{"compound": "In₅GaAs₃Sb₃", "space_group": "Pmm2", "method": "PBEsol", "atomic volume [Å^3/atom]": 30.4}
{"compound": "Ru₃Ga", "space_group": "Pm3̄m", "method": "r2SCAN", "formation energy [eV per atom]": 0.16}
{"compound": "Mo₅Cu₂", "space_group": "C2/m", "method": "PBEsol", "atomic volume [Å^3/atom]": 14.5}
{"compound": "Zn₃Sb₂", "space_group": "P3̄m1", "method": "OFR2", "D(E) averaged from about 0.2 eV below to about 0.2 eV above EF [states/eV per atom]": 0.307}
{"compound": "Y2Sn3Si2", "space_group": "C2/m", "method": "mBEEF", "computed bandgap [eV]": 0.00}
{"compound": "Gd₂CuO₄", "space_group": "I4/mmm", "system": "-2.4% strain along [100], no Poisson relaxation", "method": "HSE06", "total magnetic moment per atom [μ_B/atom]": 1.99}
{"compound": "Nb₃Si₅C₈", "space_group": "P3m1", "method": "PBEsol", "atomic volume [Å^3/atom]": 11.7}
{"compound": "ZrV₂C₂", "space_group": "Immm", "method": "rVV10", "atomic volume [Å^3/atom]": 12.6}
{"compound": "Ti₂Te", "space_group": "P6₃/mmc", "method": "r2SCAN", "B0 [GPa]": 98}
{"compound": "CuGaCl₃Br", "space_group": "P1", "method": "PBEsol", "electron effective mass [m₀]": 0.47}
{"compound": "Zr₃W₃C₅", "space_group": "Cm", "method": "LAK", "D(E) averaged from about 0.4 eV below to about 0.4 eV above EF [states/eV per atom]": 0.356}
{"compound": "HfTaSnS₆", "space_group": "Cm", "method": "OFR2", "computed bandgap [eV]": 0.00}
{"compound": "PtFeCo₆", "space_group": "Cmmm", "method": "r2SCAN", "remark": "without LO-TO splitting", "highest phonon wavenumber at q = 0 (without LO–TO splitting) [cm^-1]": 278}
{"compound": "Mn5B6", "space_group": "Cmmm", "system": "no spin", "method": "HSE06", "atomic volume [Å^3/atom]": 7.6}
{"compound": "SnHgSe₂", "space_group": "I4̄2d", "method": "B1WC", "atomic volume [Å^3/atom]": 32.6}
{"compound": "FeGa6Ge2", "space_group": "P-62m", "method": "AM05", "formation energy [eV per atom]": -0.01}
{"compound": "Ni6InO8", "space_group": "Fm-3m", "method": "MACE-MPA-0 (machine-learned potential)", "Hill shear modulus [GPa]": 23.98, "E_Hill [GPa]": 65.82, "elastic stiffness constant C11 [GPa]": 120.7, "elastic stiffness constant C12 [GPa]": 68.74, "elastic stiffness constant C44 [GPa]": 22.73, "Poisson's ratio from the Hill-averaged bulk and shear moduli": 0.372}
{"compound": "AlYCu₂", "space_group": "Fm3̄m", "method": "PBEsol", "B0 [GPa]": 103}
{"compound": "ordered In₀.₂Ga₀.₈P₀.₄As₀.₆", "space_group": "Imm2", "method": "SCAN", "directionally averaged hole effective mass (harmonic mean) [m₀]": 0.317}
{"compound": "LaBi₂O₄Cl", "space_group": "P4/mmm", "system": "ε_biax = -0.5% in the (001) plane", "method": "CHGNet 0.3.0 (machine-learned potential)", "atomic volume [Å^3/atom]": 18.3}
{"compound": "NbMnGa", "space_group": "P63/mmc", "method": "r2SCAN", "remark": "doubtful", "ΘD (elastic) [K]": 418.4}
{"compound": "MgSn₂Sb₂", "space_group": "R3̄m", "system": "cell parameters taken from MgSn₂As₂", "method": "PET-MAD-S 1.6 (machine-learned potential)", "elastic stiffness constant C44 [GPa]": 59.50, "Poisson's ratio from the Hill-averaged bulk and shear moduli": 0.326, "longitudinal wave velocity of the polycrystalline aggregate [km s⁻¹]": 4.461, "transverse sound velocity vt of the polycrystalline aggregate [km s⁻¹]": 2.267, "ΘD (elastic) [K]": 261.5}
{"compound": "MgZn5Te6", "space_group": "P3m1", "method": "MACE-MPA-0 (machine-learned potential)", "elastic stiffness constant C44 [GPa]": 15.95, "Poisson's ratio from the Hill-averaged bulk and shear moduli": 0.312, "longitudinal wave velocity of the polycrystalline aggregate [km s⁻¹]": 3.714, "transverse sound velocity vt of the polycrystalline aggregate [km s⁻¹]": 1.939, "ΘD (elastic) [K]": 206.4}
{"compound": "TiZrAl4", "space_group": "F-43m", "method": "r2SCAN", "density ρ [g cm⁻³]": 4.088, "mean distance to the closest neighbouring atom [angstrom]": 2.756, "a-axis lattice constant [angstrom]": 7.376, "⟨dNN⟩ (Ti site, 16-fold coordination) [angstrom]": 3.092}